First-principles data

formula, space group, theory, bulk modulus B [GPa]
ScMg5Ag4, P4/mmm, DFT-r2SCAN, 64
monoclinic K3O8P2Tm, P21/m, DFT-r2SCAN, 62
orthorhombic CuGe2SiSr2, Fmmm, DFT-r2SCAN, 61
rhombohedral HfN2Y, R-3m, DFT-r2SCAN, 223